Relaxed structures from a DFT study of As on Si's site at the 90° Shockley partial in Si (Fd-3m)

They can include metastable forms and reference structures, such as a clean host or a free molecule. Learned potentials proposed many of the starting structures, and made any amorphous part.

The defect in the dipole's cell (AsSi575, net moment 1 μB), relaxed in r2SCAN:
576
Lattice="18.8433 -18.9121 -0.0004 21.0148 18.9121 -0.0003 0 0 15.3992" pbc="T T T"
Si 16.454 -12.991 0.044
Si 23.083 -12.991 0.044
Si 18.67 -12.203 0.037
Si 25.255 -12.158 0.038
Si 11.927 -9.854 0.03
Si 7.476 -6.659 0.049
Si 9.705 -5.789 0.045
Si 30.713 5.785 0.041
Si 32.944 6.657 0.046
Si 26.254 9.057 0.001
Si 28.495 9.853 0.03
Si 15.166 12.177 0.03
Si 21.755 12.211 0.037
Si 17.342 13.003 0.038
Si 23.97 12.998 0.046
Si 21.009 -16.152 0.098
Si 16.553 -15.351 0.084
Si 9.696 -3.373 0.066
Si 31.768 -2.882 0.117
Si 5.069 -2.749 0.106
Si 35.355 2.757 0.095
Si 8.648 2.899 0.128
Si 30.715 3.364 0.059
Si 4.341 3.568 0.1
Si 17.246 15.355 0.092
Si 23.873 15.358 0.089
Si 19.422 16.163 0.093
Si 37.935 -0.393 0.169
Si 2.485 0.403 0.188
Si 35.669 0.398 0.222
Si 4.742 -0.392 0.258
Si 31.283 -0.606 0.459
Si 9.092 0.621 0.531
Si 11.36 0.63 1.424
Si 29.031 -0.613 1.455
Si 15.739 -0.395 1.694
Si 24.626 0.412 1.74
Si 26.424 -3.588 1.817
Si 13.147 -3.474 1.824
Si 19.893 -3.542 1.833
Si 28.637 -2.899 1.799
Si 15.447 -2.741 1.821
Si 22.127 -2.736 1.828
Si 22.379 -0.384 1.78
Si 17.999 0.397 1.761
Si 18.281 2.746 1.819
Si 24.958 2.754 1.834
Si 11.775 2.912 1.785
Si 27.259 3.49 1.843
Si 13.989 3.599 1.804
Si 20.517 3.551 1.834
Si 14.052 5.937 1.844
Si 15.292 -9.84 1.927
Si 21.945 -9.844 1.919
Si 28.519 -9.796 1.868
Si 17.523 -9.056 1.917
Si 24.14 -9.038 1.91
Si 30.736 -6.788 1.866
Si 17.555 -6.693 1.877
Si 24.159 -6.694 1.872
Si 13.083 -5.855 1.878
Si 19.787 -5.901 1.871
Si 26.365 -5.925 1.851
Si 20.628 5.91 1.87
Si 27.331 5.867 1.888
Si 16.257 6.707 1.865
Si 22.862 6.701 1.88
Si 9.686 6.8 1.862
Si 16.28 9.052 1.904
Si 22.898 9.064 1.918
Si 11.903 9.809 1.869
Si 25.13 9.847 1.93
Si 18.477 9.855 1.916
Si 17.694 -16.143 2.016
Si 19.891 -15.35 2.014
Si 13.089 -13.02 1.976
Si 19.785 -12.994 1.968
Si 15.316 -12.211 1.963
Si 21.983 -12.199 1.962
Si 10.813 -9.028 1.956
Si 10.826 -6.623 1.958
Si 32.913 -5.976 1.961
Si 6.32 -5.888 1.98
Si 32.855 -3.643 2.028
Si 6.248 -3.516 2.017
Si 34.986 -2.757 2.023
Si 8.468 -2.649 2.027
Si 31.953 2.655 2.015
Si 5.44 2.769 2.035
Si 34.175 3.52 2.009
Si 7.568 3.662 2.04
Si 7.508 5.994 1.969
Si 29.594 6.623 1.956
Si 29.609 9.029 1.956
Si 18.441 12.209 1.957
Si 25.108 12.217 1.965
Si 20.639 13.004 1.966
Si 20.537 15.36 2.011
Si 22.734 16.152 2.02
Si 1.407 -0.4 2.101
Si 39.009 0.408 2.09
Si 34.607 -0.412 2.175
Si 5.812 0.423 2.204
Si 32.318 0.31 2.329
Si 8.09 -0.311 2.389
Si 12.372 -0.303 3.42
Si 28.035 0.313 3.451
Si 25.739 -0.393 3.617
Si 14.665 0.407 3.594
Si 29.647 -3.746 3.745
Si 25.419 -2.738 3.734
Si 12.024 -2.646 3.741
Si 19.068 -0.398 3.698
Si 21.318 0.412 3.709
Si 14.995 2.751 3.722
Si 17.216 3.542 3.747
Si 10.773 3.76 3.736
Si 18.637 -9.842 3.847
Si 25.225 -9.823 3.839
Si 14.167 -9.049 3.848
Si 20.852 -9.048 3.839
Si 27.421 -9.047 3.796
Si 14.196 -6.668 3.808
Si 20.882 -6.69 3.8
Si 27.423 -6.728 3.779
Si 29.641 -6.05 3.779
Si 16.45 -5.902 3.797
Si 23.096 -5.886 3.792
Si 16.548 -3.539 3.753
Si 23.198 -3.529 3.754
Si 18.808 -2.75 3.755
Si 28.392 2.656 3.751
Si 21.601 2.762 3.758
Si 23.862 3.552 3.764
Si 17.321 5.899 3.786
Si 23.967 5.914 3.803
Si 10.779 6.065 3.775
Si 12.998 6.742 3.775
Si 19.537 6.7 3.798
Si 26.222 6.679 3.817
Si 13.001 9.062 3.795
Si 19.571 9.058 3.835
Si 15.198 9.838 3.834
Si 21.786 9.851 3.847
Si 21.01 -16.151 3.945
Si 16.555 -15.349 3.933
Si 16.456 -12.989 3.893
Si 23.084 -12.991 3.893
Si 18.671 -12.202 3.887
Si 25.256 -12.156 3.887
Si 11.929 -9.851 3.88
Si 7.476 -6.658 3.9
Si 9.705 -5.789 3.895
Si 9.696 -3.372 3.917
Si 35.358 2.757 3.944
Si 30.726 3.376 3.91
Si 4.342 3.569 3.948
Si 30.717 5.793 3.893
Si 32.948 6.662 3.896
Si 26.254 9.058 3.853
Si 28.494 9.855 3.881
Si 15.168 12.172 3.879
Si 21.755 12.211 3.885
Si 17.342 13.003 3.887
Si 23.971 12.998 3.895
Si 17.245 15.356 3.938
Si 23.875 15.358 3.936
Si 19.422 16.162 3.942
Si 31.774 -2.883 3.966
Si 5.071 -2.749 3.954
Si 37.944 -0.393 4.023
Si 2.489 0.404 4.027
Si 8.647 2.899 3.978
Si 4.744 -0.392 4.102
Si 35.682 0.4 4.077
Si 31.327 -0.603 4.349
Si 9.091 0.62 4.381
Si 29.068 -0.612 5.3
Si 11.358 0.63 5.275
Si 15.737 -0.395 5.546
Si 28.648 -2.895 5.646
Si 22.412 -0.384 5.62
Si 17.997 0.398 5.614
Si 24.677 0.406 5.569
Si 11.775 2.912 5.635
Si 28.52 -9.794 5.718
Si 30.737 -6.782 5.715
Si 17.558 -6.691 5.727
Si 24.164 -6.69 5.721
Si 13.083 -5.855 5.728
Si 19.791 -5.899 5.72
Si 26.369 -5.92 5.7
Si 26.432 -3.581 5.665
Si 13.146 -3.474 5.674
Si 19.898 -3.54 5.683
Si 15.446 -2.741 5.672
Si 22.134 -2.733 5.676
Si 18.28 2.747 5.67
Si 24.971 2.752 5.68
Si 27.273 3.482 5.686
Si 13.989 3.599 5.655
Si 20.516 3.552 5.685
Si 14.051 5.938 5.696
Si 20.628 5.911 5.72
Si 27.337 5.862 5.735
Si 16.257 6.707 5.716
Si 22.861 6.702 5.731
Si 9.686 6.802 5.712
Si 11.903 9.813 5.718
Si 13.093 -13.016 5.825
Si 19.789 -12.991 5.817
Si 15.32 -12.208 5.813
Si 21.986 -12.196 5.812
Si 15.294 -9.838 5.777
Si 21.947 -9.842 5.768
Si 17.526 -9.054 5.767
Si 10.814 -9.027 5.806
Si 24.143 -9.034 5.76
Si 10.826 -6.622 5.809
Si 32.917 -5.979 5.81
Si 6.319 -5.887 5.83
Si 7.508 5.994 5.819
Si 29.597 6.626 5.807
Si 29.61 9.031 5.807
Si 16.28 9.051 5.755
Si 22.897 9.065 5.768
Si 25.129 9.848 5.781
Si 18.478 9.854 5.764
Si 18.444 12.207 5.804
Si 25.107 12.219 5.816
Si 20.642 13.002 5.815
Si 17.701 -16.14 5.863
Si 19.897 -15.347 5.862
Si 32.862 -3.648 5.873
Si 6.247 -3.515 5.867
Si 34.993 -2.758 5.873
Si 8.467 -2.649 5.877
Si 1.426 -0.399 5.944
Si 39.039 0.414 5.929
Si 31.962 2.659 5.868
Si 5.439 2.769 5.884
Si 34.183 3.525 5.858
Si 7.567 3.663 5.89
Si 20.542 15.358 5.857
Si 22.738 16.152 5.867
Si 34.63 -0.411 6.032
Si 5.807 0.422 6.054
Si 8.086 -0.311 6.239
Si 32.347 0.321 6.21
Si 12.37 -0.304 7.271
Si 28.067 0.31 7.314
Si 14.662 0.407 7.444
Si 19.08 -0.398 7.542
Si 25.764 -0.393 7.469
Si 21.337 0.409 7.549
Si 27.422 -9.044 7.646
Si 20.885 -6.687 7.65
Si 27.425 -6.723 7.63
Si 29.644 -6.044 7.629
Si 16.451 -5.901 7.646
Si 23.1 -5.882 7.642
Si 29.651 -3.739 7.597
Si 16.55 -3.538 7.602
Si 23.204 -3.526 7.604
Si 18.811 -2.749 7.603
Si 25.428 -2.735 7.583
Si 12.023 -2.646 7.591
Si 28.402 2.656 7.602
Si 14.994 2.751 7.572
Si 21.607 2.761 7.605
Si 17.216 3.542 7.597
Si 23.869 3.548 7.61
Si 10.772 3.761 7.586
Si 17.321 5.899 7.637
Si 10.779 6.066 7.625
Si 12.997 6.746 7.625
Si 19.536 6.701 7.648
Si 13 9.067 7.646
Si 16.462 -12.985 7.742
Si 23.084 -12.989 7.743
Si 18.676 -12.198 7.736
Si 25.256 -12.155 7.737
Si 11.93 -9.849 7.73
Si 18.64 -9.839 7.696
Si 25.226 -9.821 7.69
Si 14.169 -9.048 7.698
Si 20.855 -9.045 7.688
Si 7.475 -6.657 7.75
Si 14.197 -6.667 7.658
Si 9.705 -5.789 7.745
Si 30.721 5.794 7.744
Si 23.969 5.911 7.65
Si 26.225 6.675 7.664
Si 32.952 6.664 7.746
Si 19.571 9.059 7.686
Si 26.255 9.056 7.701
Si 15.198 9.839 7.685
Si 21.786 9.852 7.697
Si 28.494 9.856 7.731
Si 15.171 12.173 7.73
Si 21.755 12.212 7.736
Si 17.348 12.998 7.735
Si 23.97 12.999 7.746
Si 21.01 -16.15 7.796
Si 16.566 -15.344 7.781
Si 9.695 -3.372 7.767
Si 31.783 -2.884 7.808
Si 5.07 -2.748 7.805
Si 35.372 2.764 7.79
Si 8.646 2.899 7.828
Si 30.735 3.378 7.76
Si 4.342 3.57 7.799
Si 17.258 15.348 7.78
Si 23.874 15.359 7.787
Si 19.432 16.161 7.788
Si 37.986 -0.39 7.857
Si 2.487 0.404 7.883
Si 35.748 0.415 7.898
Si 4.742 -0.392 7.955
Si 31.347 -0.608 8.204
Si 9.089 0.621 8.231
Si 11.357 0.63 9.125
Si 29.088 -0.596 9.191
Si 15.739 -0.395 9.393
Si 24.685 0.403 9.419
Si 26.438 -3.575 9.518
Si 13.147 -3.474 9.524
Si 19.9 -3.539 9.532
Si 28.654 -2.881 9.498
Si 15.446 -2.741 9.52
Si 22.137 -2.733 9.525
Si 22.417 -0.384 9.468
Si 18 0.397 9.457
Si 18.282 2.746 9.518
Si 24.973 2.75 9.529
Si 11.774 2.912 9.485
Si 27.275 3.48 9.535
Si 13.988 3.599 9.504
Si 20.518 3.551 9.531
Si 14.051 5.937 9.544
Si 15.296 -9.837 9.627
Si 21.948 -9.84 9.619
Si 28.521 -9.791 9.568
Si 17.527 -9.053 9.616
Si 24.144 -9.032 9.61
Si 30.737 -6.773 9.568
Si 17.559 -6.69 9.576
Si 24.166 -6.687 9.572
Si 13.084 -5.855 9.578
Si 19.792 -5.898 9.569
Si 26.372 -5.914 9.551
Si 20.629 5.911 9.568
Si 27.338 5.86 9.584
Si 16.257 6.707 9.566
Si 22.862 6.701 9.579
Si 9.686 6.804 9.562
Si 16.281 9.051 9.605
Si 22.898 9.064 9.617
Si 11.903 9.82 9.57
Si 25.13 9.847 9.63
Si 18.478 9.854 9.616
Si 17.7 -16.14 9.715
Si 19.897 -15.347 9.714
Si 13.098 -13.014 9.675
Si 19.789 -12.991 9.668
Si 15.324 -12.207 9.662
Si 21.986 -12.195 9.662
Si 10.814 -9.027 9.656
Si 10.826 -6.622 9.658
Si 32.92 -5.976 9.662
Si 6.319 -5.887 9.68
Si 32.877 -3.642 9.714
Si 6.246 -3.514 9.718
Si 35.014 -2.766 9.714
Si 8.466 -2.649 9.728
Si 31.981 2.658 9.714
Si 5.439 2.77 9.735
Si 34.196 3.528 9.707
Si 7.567 3.664 9.74
Si 7.508 5.996 9.668
Si 29.597 6.626 9.656
Si 29.61 9.031 9.657
Si 18.444 12.207 9.657
Si 25.107 12.218 9.665
Si 20.642 13.003 9.666
Si 20.541 15.359 9.71
Si 22.737 16.153 9.72
Si 1.42 -0.398 9.803
Si 34.73 -0.413 9.841
Si 39.03 0.412 9.792
Si 5.807 0.423 9.906
Si 32.497 0.334 9.959
Si 8.086 -0.311 10.09
Si 12.371 -0.304 11.119
Si 28.052 0.312 11.191
Si 25.754 -0.391 11.333
Si 14.664 0.407 11.292
Si 25.426 -2.735 11.437
Si 12.024 -2.646 11.44
Si 19.076 -0.398 11.388
Si 21.33 0.41 11.393
Si 14.995 2.751 11.42
Si 17.217 3.541 11.446
Si 10.772 3.761 11.435
Si 18.639 -9.841 11.546
Si 25.227 -9.819 11.539
Si 14.168 -9.05 11.547
Si 20.853 -9.047 11.538
Si 27.424 -9.04 11.496
Si 14.196 -6.669 11.507
Si 20.883 -6.688 11.499
Si 27.426 -6.718 11.481
Si 29.645 -6.032 11.484
Si 16.45 -5.902 11.496
Si 23.098 -5.883 11.492
Si 29.646 -3.72 11.454
Si 16.549 -3.539 11.451
Si 23.203 -3.527 11.455
Si 18.81 -2.75 11.451
Si 28.392 2.656 11.458
Si 21.605 2.761 11.453
Si 23.867 3.548 11.458
Si 17.322 5.898 11.486
Si 23.969 5.911 11.499
Si 10.779 6.066 11.475
Si 12.997 6.743 11.473
Si 19.537 6.7 11.498
Si 26.224 6.675 11.512
Si 13.001 9.064 11.494
Si 19.571 9.058 11.536
Si 15.198 9.838 11.535
Si 21.786 9.851 11.547
Si 21.01 -16.15 11.648
Si 16.561 -15.348 11.634
Si 16.459 -12.988 11.593
Si 23.085 -12.989 11.594
Si 18.673 -12.201 11.587
Si 25.257 -12.153 11.587
Si 11.929 -9.852 11.579
Si 7.475 -6.658 11.6
Si 9.705 -5.789 11.595
Si 9.695 -3.372 11.616
Si 35.366 2.759 11.645
Si 30.727 3.367 11.603
Si 4.342 3.57 11.649
Si 30.721 5.787 11.588
Si 32.95 6.66 11.594
Si 26.254 9.056 11.55
Si 28.494 9.855 11.581
Si 15.17 12.173 11.582
Si 21.755 12.211 11.586
Si 17.346 12.999 11.588
Si 23.97 12.998 11.596
Si 17.254 15.35 11.638
Si 23.873 15.358 11.638
Si 19.428 16.162 11.643
Si 31.797 -2.908 11.658
Si 5.069 -2.748 11.656
Si 37.966 -0.391 11.726
Si 2.486 0.404 11.737
Si 8.647 2.899 11.678
Si 4.742 -0.392 11.807
Si 35.715 0.406 11.78
As 31.323 -0.572 11.914
Si 9.09 0.62 12.081
Si 11.359 0.63 12.974
Si 28.944 -0.59 13.13
Si 15.74 -0.395 13.242
Si 22.396 -0.383 13.316
Si 18.001 0.396 13.307
Si 24.653 0.407 13.268
Si 11.775 2.912 13.334
Si 28.519 -9.794 13.417
Si 30.735 -6.783 13.415
Si 17.556 -6.693 13.426
Si 24.159 -6.693 13.422
Si 13.083 -5.855 13.428
Si 19.789 -5.9 13.419
Si 26.364 -5.923 13.403
Si 26.426 -3.585 13.371
Si 13.147 -3.474 13.373
Si 19.896 -3.541 13.381
Si 28.641 -2.89 13.367
Si 15.447 -2.741 13.37
Si 22.131 -2.734 13.374
Si 18.282 2.746 13.367
Si 24.963 2.751 13.38
Si 27.265 3.483 13.387
Si 13.989 3.598 13.353
Si 20.518 3.551 13.381
Si 14.052 5.937 13.393
Si 20.629 5.91 13.418
Si 27.334 5.862 13.434
Si 16.257 6.706 13.416
Si 22.862 6.701 13.428
Si 9.686 6.802 13.411
Si 11.903 9.813 13.417
Si 13.088 -13.023 13.525
Si 19.787 -12.993 13.518
Si 15.316 -12.213 13.512
Si 21.984 -12.198 13.512
Si 15.292 -9.842 13.477
Si 21.945 -9.844 13.468
Si 17.524 -9.056 13.466
Si 10.813 -9.029 13.505
Si 24.141 -9.036 13.46
Si 10.826 -6.623 13.508
Si 32.912 -5.974 13.508
Si 6.319 -5.888 13.53
Si 7.508 5.995 13.518
Si 29.596 6.62 13.503
Si 29.61 9.027 13.505
Si 16.28 9.05 13.455
Si 22.897 9.064 13.467
Si 25.13 9.847 13.479
Si 18.478 9.854 13.466
Si 18.443 12.208 13.509
Si 25.107 12.218 13.515
Si 20.641 13.003 13.517
Si 17.698 -16.142 13.567
Si 19.894 -15.348 13.565
Si 32.866 -3.639 13.587
Si 6.247 -3.515 13.568
Si 34.999 -2.761 13.57
Si 8.467 -2.649 13.578
Si 39.025 0.411 13.649
Si 31.949 2.653 13.56
Si 5.439 2.769 13.585
Si 34.177 3.515 13.556
Si 7.567 3.663 13.59
Si 20.539 15.359 13.562
Si 22.735 16.152 13.57
Si 1.417 -0.399 13.656
Si 34.614 -0.418 13.705
Si 5.808 0.422 13.756
Si 8.087 -0.311 13.94
Si 32.326 0.308 13.873
Si 12.373 -0.304 14.969
Si 27.93 0.329 15.062
Si 14.665 0.407 15.142
Si 19.072 -0.398 15.241
Si 25.672 -0.392 15.198
Si 21.324 0.41 15.248
Si 27.42 -9.05 15.346
Si 20.879 -6.692 15.349
Si 27.419 -6.731 15.33
Si 29.639 -6.058 15.332
Si 16.449 -5.903 15.346
Si 23.092 -5.888 15.342
Si 29.645 -3.756 15.303
Si 16.548 -3.54 15.301
Si 23.19 -3.533 15.305
Si 18.809 -2.751 15.302
Si 25.409 -2.742 15.288
Si 12.024 -2.646 15.29
Si 28.37 2.659 15.313
Si 14.995 2.751 15.27
Si 21.602 2.761 15.304
Si 17.217 3.541 15.296
Si 23.863 3.55 15.31
Si 10.773 3.761 15.285
Si 17.322 5.898 15.336
Si 23.967 5.912 15.35
Si 10.779 6.066 15.324
Si 12.998 6.743 15.323
Si 19.537 6.7 15.348
Si 13.001 9.063 15.343
Si 18.636 -9.843 15.396
Si 25.223 -9.824 15.389
Si 14.166 -9.051 15.397
Si 20.85 -9.05 15.388
Si 14.195 -6.67 15.357
Si 26.222 6.677 15.363
Si 19.571 9.058 15.386
Si 15.196 9.841 15.383
Si 21.786 9.851 15.397
